Calculated properties

Formula, Case, Method, Remark, ⁶⁷Zn quadrupolar coupling constant C_Q [MHz], Asymmetry parameter η of the electric field gradient tensor
amorphous InGaZnO₄ quenched at 3 K/ps, "Zn atom (bonded to 4 O; 1.80 Å from the defect) at an O vacancy (charge +2; the missing O was bonded to 1 In, 1 Ga and 2 Zn; nearest metals Zn at 1.8 Å, Zn at 1.8 Å, Ga at 2.7 Å, In at 3.0 Å and Zn at 3.0 Å)", DFT (r2SCAN), such values missed their lab check; a learned potential made the glass; includes a lasting rearrangement of the glass, 15.7, 0.13